Simulation summary

[HSE06 hybrid DFT] V_N near the HfO2/GaN(0001) interface, GaN (0001) Ga-face against HfO2, interface 1, 4.1 Å into GaN, site bonded to 4 Ga (remark: one site in one model; a metastable level; this method missed its lab check): vertical trap level above EV of GaN, charge state +2 → +1 = 1.47 eV, structural relaxation energy after vertical charging, q = +2 to q = +1 = 0.98 eV, vertical trap level above EV of GaN, charge state +1 → +2 = -0.29 eV, structural relaxation energy after vertical charging, q = +1 to q = +2 = 0.78 eV, ΔQ = (Σ mi ΔR_i²)^½ between charge states +2 and +1 = 3.8 amu^½ Å